Calculated properties

With ωB97M-V/SMD//B3LYP-D4 with no outer waters, we obtain for [RhCl₅(H₂O)]²⁻ dissolved in water (octahedral, S = 0) a lowest Wiberg bond order from Rh to Cl of 0.44, a highest Wiberg bond order from Rh to Cl of 0.56 and a Wiberg bond order from Rh to water of 0.24.